DD-PBE0 on HSE06 geometries run on monoclinic hafnium(IV) oxide, substitutional Co on the Hf site, charge +2, spin 3/2, about C1 symmetry, nucleus: Co with 6 O at 1.84 to 1.97 Å, part of the defect and with the most spin (remark: transition-metal guests' couplings missed their lab check; a lower, rearranged state exists; the ground state is unsure; the orbital term is left out, and may be large) finished: ⁵⁹Co isotropic hyperfine parameter a = -52.2 MHz, axial part (A∥ − A_iso)/2 of the ⁵⁹Co hyperfine coupling = -62.8 MHz
rev-vdW-DF2//r2SCAN+rVV10 run on bare amorphous InGaZnO4, reaction AlMe2* → AlMe* + Me* (further dissociation; following AlMe3 → AlMe2* + Me*; the grafted Al is bonded to two O of the surface), 1.16 nm² cell (remark: not checked against measurements; one patch of a glass that a learned potential made) finished: reaction energy = -0.61 eV
optB88-vdW//r2SCAN+rVV10 run on amorphous Al2O3 with 7.2×10¹⁴ OH/cm², reaction Mo(NMe2)4 → Mo(NMe2)3* + NMe2* (with one of the surface's OH pulled off it and onto the Mo in the product's settled form, so that the unit has no bond to the surface; Mo(NMe2)4 = tetrakis(dimethylamido)molybdenum), 1.11 nm² cell (remark: r2SCAN+rVV10 missed its lab check on barriers; a higher saddle may lie on the way; a structure isn't fully relaxed; crowded by its periodic images; one patch of a glass that a learned potential made; other bonds change too; the slab has a lower form) finished: TS energy relative to separated reactants = -0.12 eV
ωB97M-V//ωB97X-D3(BJ) run on gaseous RuF2(NH2), name: amidodifluororuthenium (remark: a ground state's spin is unsure) finished: energy change of the cation on relaxation from the neutral geometry = -0.28 eV, change in anion energy upon geometry optimization from the neutral structure = -0.62 eV
PBE0-D3(BJ) on r2SCAN+rVV10 geometries run on a-SiBCN containing 8 at.% H (Si28B24N54C8H10 cell), reaction B-N + NH3 → B-NH2 + H-N of one molecule with one B-N bond, at one 1.45 Å bond picked as typical, with the attacked B bonded to 2 N and 1 C, and the leaving N to 1 B and 2 Si at angles of 104° and 116° to the bond (remark: the glass is a bond-switching model; this glass's gap and easiest reactions may be those of defects) finished: calculated Eg(Γ) before the molecule arrives = 4.09 eV, calculated zone-center band gap of the supercell with the intact molecule next to the reaction site = 3.99 eV
PBE0-D3(BJ) run on gas-phase reaction AlBr3(PH3) → AlBr3 + PH3 finished: length of the Al-P bond to the dissociating ligand before dissociation = 2.465 Å, total WMBO to the leaving ligand = 0.54, relaxed force constant of the cleaved bond, before cleavage = 80 N/m, total Bader charge of the departing ligand in the reactant complex = 0.04 e, De to unrelaxed fragments = 122 kJ/mol
PBEsol ΔSCF on r2SCAN+rVV10 geometries run on Ru(0001) slab with an ordered (2×2) overlayer of O adatoms in threefold hcp positions (¼ monolayer), surface Ru atom (bonded to H and 9 Ru; 1.2 Å below the adsorbate-free surface's top heavy atom) beside reacted AlH3(NMe3) (split into C3H11AlN (on O and Ru) and H (on Ru)), coverage 0.99 per nm² (remark: its lab check passed, but had no case like this; other products may be lower) finished: Fermi-referenced Ru 3d5/2 XPS binding energy calibrated to a single measured peak = 279.52 eV, Ru 3d5/2 binding energy shift relative to the substrate peak = -0.47 eV
DFT-r2SCAN run on a-InGaO (In:Ga = 1:2), O atom (bonded to 1 In and 2 Ga; 2.74 Å from the defect) at interstitial H (charge -1; as H on metal; nearest metals Ga at 1.8 Å, In at 1.9 Å, In at 2.7 Å, Ga at 2.9 Å and Ga at 3.4 Å) (remark: not checked against measurements; a learned potential made the glass; usually not the lowest form at this charge; without the cell's charged background, about 0.2 eV higher per unit of positive charge; with the core hole its sign may differ) finished: initial-state oxygen 1s core-electron binding energy minus its mean value in the film without defects = -0.46 eV, initial-state O 1s core-level shift (CLS) from the same atom's binding energy in the pristine structure = -0.06 eV
rev-vdW-DF2//r2SCAN+rVV10 run on β-ZrF4(100) bearing one additional ZrF4 unit, reaction Zr* + F* + Sn(acac)2(g) → Zr(acac)* + SnF(acac)(g) at the added Zr atom (originally bonded to 6 F), 1.54 nm² cell (remark: not checked against measurements) finished: reaction energy of the ligand uptake step = -0.97 eV
DFT-HSE06 run on α-quartz silicon(IV) oxide (P3_221, #154), substitutional N on the O site paired with substitutional N on the O site, charge +1, spin 1/2, about C1 symmetry, nucleus: N with 1 N at 1.38 Å and 2 Si at 1.85 to 1.86 Å, part of the defect, 1.38 Å from the atom with the most spin finished: l = 1 component of the spin population in the atom's PAW sphere = 0.301 electrons
rev-vdW-DF2 run on CH2NH2/RuSi(110) (CsCl-type, Ru/Si-terminated) finished: total net Bader charge summed over the adsorbate atoms = -0.10 e, change in work function due to adsorption of one adsorbate per 0.97 nm² = -0.88 eV, upper end of the adsorbate's harmonic vibrational spectrum = 3432 cm^-1
transition-state theory on r2SCAN+rVV10 run on a single Ru adatom on diamond(111), with one H on each top C atom (remark: this method missed its lab check on barriers; it has partly or wholly broken a bond of the surface; assumes that the spin changes freely along the path; the prefactor is assumed, and may be tenfold off) finished: adatom hop rate per path along the easy diffusion direction at 25 °C = 7.5 s⁻¹, adatom hop rate per path along the easy diffusion direction at 100 °C = 2300 s⁻¹, adatom hop rate per path along the easy diffusion direction at 250 °C = 1.8e+06 s⁻¹, adatom hop rate per path along the easy diffusion direction at 400 °C = 7.4e+07 s⁻¹
ωB97M-V//PBE0-D3(BJ) run on the gas-phase reaction Al(Me-amd)Cl2 → Al(CH3)Cl2 + CH3NCNCH3, Me-amd: N,N'-dimethylacetamidinate (remark: this method missed its lab check on main-group barriers; the saddle lies below the separated products; a bond opens before this saddle, over an unknown barrier) finished: activation enthalpy ΔH‡ at 298 K, one step = 256.6 kJ/mol
ωB97M-V//ωB97X-D3(BJ) run on gas-phase electron-impact dissociative ionization e + IrCl(CO)3 → IrCl(CO)2⁺ + CO + 2e (remark: not checked against measurements) finished: reaction threshold energy from thermochemistry at 0 K = 10.72 eV
r2SCAN with HSE06 band edges run on tetragonal perovskite lead(II) titanate, interstitial Al (remark: a lower state may be missing; a further charge may be stable) finished: maximum stable charge state, q_max = 3 e, q_min (lowest stable charge state) = 1 e
DFT-r2SCAN run on amorphous TiSi (remark: not checked against measurements; a learned potential made the glass) finished: density = 4.21 g/cm³, rough bulk modulus = 140 GPa